According to r2SCAN with a full core hole, an O atom (neighbours Ga at 1.81 Å (which has 4 O), Zn at 1.90 Å (4 O), Zn at 1.98 Å (4 O)) in amorphous Ga-Zn oxide (Ga:Zn = 1:1) (defect-free, quenched sample 5, 1 eV broadening, energy scale calibrated to ZnO's measured peak) (remark: not checked against measurements; a learned potential made the glass) has a peak absorption cross section at the oxygen K edge (1st peak out of 2) of 1.02 Mb and an O K-edge absorption cross section at the 2nd of 2 peaks of 1.09 Mb.
According to r²SCAN, an ordered alloy with C on 1 of 8 Al sites in AlN (space group P63mc) (wurtzite structure, neutral Al7CN8 cell of symmetry Cm, in shear on (10-10) along [-12-10], other stresses relaxed) (remark: the cell distorts with no load, and only one orientation of that was followed) has a relative volume change at 1.4% shear strain of 0.0 %, a relative volume change at 3.5% shear strain of 0.0 %, a relative volume change at 7% shear strain of -0.1 %, a relative volume change at 10.5% shear strain of -0.2 %, a relative volume change at 14% shear strain of -0.5 % and a relative volume change at 17.5% shear strain of -1.0 %.
According to G0W0@ωB97X-D3(BJ)//ωB97X-D3(BJ), gaseous GeMe3 (name: trimethylgermanium) (remark: not checked against measurements) has a vertical ionization energy from occupied level 7 (counted from the HOMO, degenerate levels as one) of 16.1 eV, a vertical ionization energy from occupied level 8 (counted from the HOMO, degenerate levels as one) of 22.0 eV and a vertical ionization energy from occupied level 9 (counted from the HOMO, degenerate levels as one) of 22.8 eV.
At the HSE06 on r2SCAN geometries level, a Ga atom (bonded to 4 O; 3.84 Å from the defect) at an O vacancy holding two H (charge +2; as one H on metal and a hydroxyl; the missing O was bonded to 2 Ga and 1 Zn; nearest metals Ga at 1.8 Å, Ga at 1.9 Å, Zn at 2.6 Å, Ga at 2.9 Å and Ga at 3.7 Å) in amorphous indium gallium zinc oxide with an atomic ratio of In:Ga:Zn = 1:4:1 (remark: such values missed their lab check; a learned potential made the glass) shows a ⁷¹Ga QCC (C_Q) of 22.0 MHz.